Computed values

Compound	Symmetry	System	Theory	Change in total magnetic moment of the cell on adding one He atom [μB]
Y3Ag2Al3	Cmcm	interstitial He	DFT (r2SCAN)	0.00
ScPd₂Ga	No. 225	interstitial helium (Heᵢ)	DFT (r2SCAN)	0.00